crystal, space group, case, method, remark, result, measured
Na2Zn2O3, "P4_32_12, tetragonal", +2% biaxial strain in the (100) plane, GGA-PBEsol, -, mean electron effective mass 0.24 electron masses, -
ReMo3S8, "P-6m2, hexagonal", -, GFN1-xTB (tight binding), doubtful: it relaxed to a cell whose proportions differ from the given one's by over 8%, volume 17.7 Å³ per atom, -
alpha-KBH4, "F-43m, cubic", -1% uniaxial strain along [110], GGA-PBE, -, "hole mass (harmonic mean over directions) 1.652 m_e; energy relative to the unstrained cell 0.130 meV/atom; uniaxial stress, positive in tension -0.209 GPa", -
wurtzite AlSb, "P6_3mc, hexagonal", -2.25% biaxial strain in the (10-10) plane, GGA-PBEsol, -, "energy relative to the unstrained cell 10.36 meV/atom; mean in-plane stress, positive in tension -2.534 GPa", -
Pb2ZrTiO6, "Pmm2, orthorhombic", -1.2% biaxial strain in the (010) plane, HSE, -, theoretical smallest direct gap 3.679 eV, -
HfZrO4, "I4_1/a, tetragonal", -, GGA-PBE, doubtful: it includes the strain energy of another functional's geometry, energy relative to the Pmmn structure -0.52 meV/atom, -
rutile (TiO2), -, +4.5% shear strain between [001] and [100], rev-vdW-DF2, -, hole mass (harmonic mean over directions) 3.066 m_e; energy relative to the unstrained cell 7.698 meV/atom; shear stress 5.235 GPa, "unstrained TiO2 (anatase, I41/amd): hole mass 0.8 m_e (298 K)"
Ti3Ag, Pm-3m, "+2% biaxial strain in the (001) plane, other dimensions held", GGA-PBE, doubtful, net magnetic moment 0.28 μB per atom, -
BiSbTe3, R3m, -2.25% biaxial strain in the (0001) plane, r2SCAN+rVV10+SOC, doubtful: the gap is so narrow that the bands may be crossed or inverted, theoretical smallest direct gap 0.044 eV, -
Mg5ZnS6, "Cmmm, orthorhombic", -, r²SCAN, -, formation energy -1.51 eV per atom, -
MgZnCl4, "P2/m, monoclinic", -, HSE06@PBE, -, theoretical band gap 5.73 eV, -
LiAg2Ga, "Fm-3m, cubic", on the lattice of LiAg2Al, DFT-LDA, -, density of states within about 0.2 eV of the Fermi level 0.259 states/eV per atom; mean Fermi velocity 12.55 10⁵ m/s, -
V2WTiO8, "Pm, monoclinic", -, SevenNet-l3i5 (machine-learned potential), -, lowest optical phonon at the zone centre (negative if imaginary) 76.22 cm⁻¹, -
Pb2GeSi, "R3m, rhombohedral", on the lattice of Sn2GeSi, TPSS, -, density of states within about 0.2 eV of the Fermi level 0.624 states/eV per atom; mean Fermi velocity 6.563 10⁵ m/s, -
Mg2Zn3O5, "R3m, rhombohedral", -, DFT-LDA, -, formation energy -2.21 eV per atom, -
Ru4GeSi, P-6m2, -, GGA-PBE, -, density of states within about 0.2 eV of the Fermi level 1.271 states/eV per atom; spin polarisation near the Fermi level -35.72 %; largest spin moment on one atom 0.635 μB, -